We ran optB88-vdW on La<sub>2</sub>NbCrGe<sub>6</sub> (P-3m1, #164) (remark: doubtful: it includes the strain energy of another functional's geometry) and found that its mixing energy relative to LaCrGe<sub>3</sub> and LaNbGe<sub>3</sub> in the P63/mmc structure is 13.21 meV/atom.